Computed values

titanium niobium boride (Ti5Nb2B12) [Immm] was studied in DFT-r2SCAN, where its net magnetization equals 0.00 μB/atom. Within DFT-r2SCAN, platinum nickel germanide (Pt2NiGe) [Fmmm] is found to have a net magnetization of 0.00 μB/atom. cesium calcium arsenide (CsCaAs) [P4/nmm] was studied in r2SCAN+rVV10, where its net magnetization equals 0.00 μB/atom. strontium nickel oxide (Sr4Ni11O25) [P-1] was studied in r2SCAN+rVV10 (remark: the magnetic order is undecided), where its net magnetization equals 0.00 μB/atom.